Calculated properties

Within DFT-PBEsol, a kink in a step parallel to the [1-11] direction on the (110) facet of NiAl in Pm-3m (no reconstruction, vicinal (10 7 -2) cell with kinks every 11.6 Å along the step and 8.5 Å terraces, kink missing 0.5 Al atoms compared with bulk plus terraces, mean over Al with coordination number 12 at a 2.98 Å cutoff) is found to have an outward displacement from the bulk site (normal to the vicinal surface) of 0.15 Å and a mean change in its bond lengths from the bulk of 0.9 %.
An O atom (bonded to 2 In and 1 Zn; 3.83 Å from the defect) at an O vacancy holding one H (charge +1; as H on metal; the missing O was bonded to 1 In, 1 Ga and 1 Zn; nearest metals Ga at 1.7 Å, Zn at 1.8 Å, In at 2.3 Å, Zn at 3.4 Å and In at 3.5 Å) in a-InGaZnO (In:Ga:Zn = 5:1:3) was studied in HSE06 on r²SCAN geometries (remark: such values missed their lab check; a learned potential made the glass), where its quadrupole coupling C_Q of ¹⁷O equals 4.64 MHz.
The etch step *Zr + *OH + HF(g) + HF(g) → *Zr-F + HF(g) + H2O(g) (HF turning OH into H2O, with a second HF as the proton's relay) on monoclinic-phase ZrO2(-111) after hydroxylation, with 2.3 nm⁻² terminal OH, 2.3 nm⁻² bridging OH and 2.3 nm⁻² H2O (lateral cell size: 1.33 nm²) was studied in r²SCAN+rVV10 (remark: not checked against measurements), where its co-adsorption energy of both molecules before reaction (negative if bound) equals -1.29 eV and its reaction energy (from the separated reactants to the separated products) equals -0.51 eV.
Within LAK with a full core hole on r²SCAN geometries, an O atom (neighbours Ga at 1.83 Å (which has 4 O), Ga at 1.89 Å (4 O), Ga at 1.92 Å (4 O); 2.22 Å from the defect) at an O vacancy (charge +2; the missing O was bonded to 3 Ga; nearest metals Ga at 2.0 Å, Ga at 2.1 Å, Ga at 2.2 Å, Ga at 2.9 Å and Ga at 3.5 Å) in a-InGaZnO (In:Ga:Zn = 1:4:1) (broadening of 1 eV, energy axis shifted so the ZnO peak matches experiment) (remark: not checked against measurements; a learned potential made the glass; includes a lasting rearrangement of the glass) is found to have a peak cross-section of the O K-edge absorption (1st of 3 peaks) of 1.34 Mb, a peak cross-section of the O K-edge absorption (2nd of 3 peaks) of 0.83 Mb and a peak cross-section of the O K-edge absorption (3rd of 3 peaks) of 0.47 Mb.
Within HSE06 ΔSCF on r²SCAN+rVV10 geometries, an F atom (in F4S; bonded to S; F-S 1.63 Å) of reacted SF6 (split into F4S (on La) and 2 × F (on La)) on unfunctionalized (0001) face of hexagonal La2O3 (areal coverage of 0.83 per square nanometer) (remark: not checked against measurements; other products may be lower; a little less sure, as it converged slowly) is found to have a core-level F 1s binding-energy shift (relative to F bonded to S in gaseous SF6) of -3.14 eV.
Within r²SCAN+rVV10, a surface N atom (bonded to 3 Ga, and to F of the adsorbate; 0.1 Å below the adsorbate-free surface's top heavy atom) beside reacted SF6 (split into F3S (on N), F (on N) and 2 × F (on Ga)) on bare (10-10) face of GaN (areal coverage of 1.01 per square nanometer) (remark: other products may be lower) is found to have a shortest bond length N-Ga of 1.94 Å, a longest bond length N-Ga of 2.00 Å and a bond length N-F (to the adsorbate) of 1.47 Å.
Within r²SCAN+rVV10 with HSE06 band edges, tantalum replacing cadmium in zinc-blende CdTe (remark: such peaks were too low in GaN) is found to have an emission peak if radiative (electron capture at charge +2) of 0.89 eV.
an extra Cl atom in amorphous Mo2C (mean over cells, no tunneling) was studied in RPBE + harmonic transition-state theory on rescaled r²SCAN geometries and vibrations (remark: not checked against measurements; a site's energy may be too low, if the glass itself settled; a most stable site has a host atom moved to another place, and a lower one may have been missed; an unconverged hop may be higher; the glass itself settled at a site, which makes this unsure; mostly host atoms move at a saddle, so the prefactor is poor; for H in metallic glasses such barriers are mostly above the measured ones; a learned potential made the glass; may be off by several orders of magnitude), where its log10 of the diffusivity in m²/s (25 °C) equals -60.9, its log10 of the diffusivity in m²/s (100 °C) equals -50.0 and its log10 of the diffusivity in m²/s (400 °C) equals -30.8.
A neutral Al atom on C's site in H-covered diamond(110) (1.07 nm² cell) was studied in r²SCAN+rVV10 (remark: this method missed its lab check), where its segregation energy from the fifth atomic layer to the top atomic layer (negative if favourable) equals -3.58 eV, its segregation energy from the fifth atomic layer to the third atomic layer (negative if favourable) equals -0.37 eV, its segregation energy from the fifth atomic layer to the fourth atomic layer (negative if favourable) equals -0.07 eV and its segregation energy from the fifth atomic layer to the top atomic layer, with that site's H gone to the gas as ½ H2 (negative if favourable) equals -2.79 eV.
HfCp(NMe2)3 adsorbed on fluorinated bixbyite In2O3(111), with 3.4 bridging F per nm² (molecular adsorption, coverage 0.56 nm⁻²) was studied in rev-vdW-DF2//r²SCAN+rVV10 (remark: not checked against measurements; a bond of the surface opens), where its adsorption energy (negative if bound) equals -1.98 eV.
thermal atomic layer deposition of TiSi2 on the Si-terminated C49-TiSi2(021) surface, indexed with a < c < b, from Ti(CH3CH(CH3)O)4 followed by SiH4 (doses: 10 Pa for 2 s then 100 Pa for 10 s, with 5 s purges) was studied in a mean-field microkinetic model on RPBE//rev-vdW-DF2 (worse than guessing on published processes) (remark: this model missed its lab check; growth from the precursor alone may be false; the model has no sink for the precursor's carbon, so any that stays limits growth; no growth of TiSi2; that may be false, as this functional puts deposition too far uphill), where its net Si growth per cycle (400 °C) equals 0.00 atoms/nm² and its net Ti growth per cycle (400 °C) equals 0.00 atoms/nm².
Within r²SCAN+rVV10//rev-vdW-DF2, the reaction Mo(C6H6)2* → Mo(C6H6)* + C6H6* on Si-terminated tetragonal MoSi2(112) precovered with 19.4 Mo per nm² (1.65 nm² cell) (remark: the same calculation in rev-vdW-DF2 missed its lab check on clean surfaces' barriers; the barrier may be far too high, as the path may not begin at the reactant's lowest pose; the surface itself rearranges; the clean surface's value is doubtful; only an estimate, as no saddle converged; it binds differently on the clean surface) is found to have an energy of the transition state less that on the clean surface, both relative to the gas of -6.31 eV.
[MoO(C3H2O4)(H2O)3](aq) (distorted octahedral, singlet, ligand bound by 2 carboxyl O; ligand, in any protonation state: malonate) was studied in ωB97M-V/SMD//B3LYP-D4 with no outer waters, where its Wiberg bond order from Mo to the ligand's carboxyl O equals 0.46, its Wiberg bond order from Mo to oxo equals 1.99, its lowest Wiberg bond order from Mo to water equals 0.17 and its highest Wiberg bond order from Mo to water equals 0.33.
Within r²SCAN on HSE06 geometries, osmium replacing titanium in rutile TiO2 in P42/mnm (charge +2, spin 1, about C2h symmetry, nucleus: Ti with 6 O at 1.84 to 2.09 Å, 3.05 Å from the atom with the most spin, mean of 2 alike) (remark: not checked against measurements) is found to have a quadrupole coupling eQVzz/h of ⁴⁷Ti of -14.2 MHz.
H on N's site in Si2CN4 in Aea2 (on the 8b site with 1 C neighbours at a mean 1.21 Å) was studied in DFT-HSE06 (remark: a charge may not be stable; the carriers may be the host's own), where its lowest stable charge equals -3 e.
an interstitial O atom near the interface of a HfO2 layer on Si(001) (0.9 Å from interface 2 into the Si, lower (001) Si face in contact with HfO2, 2×Si bonds for Q = 0, 2×Si bonds for Q = -2) was studied in DFT-HSE06 (remark: one site in one model; one charge is only metastable; its rebonding leaves an atom further out short of a bond; the defect moves or rebonds away from this site; this method missed its lab check; includes rebonding), where its mass-weighted displacement ΔQ between the charge states (-1/-2) equals 12.7 amu^½ Å.